Computed values

## amorphous InGaZnO4, Ga atom (bonded to 4 O; 3.31 Å from the defect) at interstitial H (charge +1; as a hydroxyl; nearest metals In at 2.6 Å, In at 2.6 Å, In at 2.8 Å, Ga at 3.3 Å and In at 3.3 Å)
DFT-r2SCAN results
remark: not checked against measurements; a learned potential made the glass; without the cell's charged background, about 0.2 eV higher per unit of positive charge; with the core hole its sign may differ
Ga 1s XPS binding energy shift (initial-state approximation) referenced to the mean of all Ga sites in the defect-free film: 0.18 eV
initial-state contribution to the Ga 1s binding energy shift, referenced to the same atom with no defect present: 0.11 eV